C14H24Si2 [C2/m], at 2 GPa | HISS | calculated minimum direct band gap 5.967 eV | mh* (harmonic average over directions) 2.218 m₀
Ga2SiSe [I-42d], +1.5% shear strain between [100] and [001] | SCAN0 | calculated minimum direct band gap 2.612 eV | median optical transition energy 5.253 eV